DFT results

| Compound | Case | Theory | Remark | Integrated IR absorption intensity per cell, polarised along the surface normal [km/mol] |
|---|---|---|---|---|
| α-cristobalite SiO2(101) with 4.9 single silanols per nm² | band of the O-H stretch of hydrogen-bonded OH bonded to Si (the higher in wavenumber of 2 such; one mode per cell) at the reacting site after the step Hf-O-H* + GaMe3 → Hf-O-GaMe2* + CH4 (earlier: HfCl4 binds at O-H and loses Cl as HCl, then H2O replaces the grafted group's Cl with OH, releasing HCl (three times)), 1.6 nm² cell | r²SCAN+rVV10 | not checked against measurements; the product may have lower forms | 180 |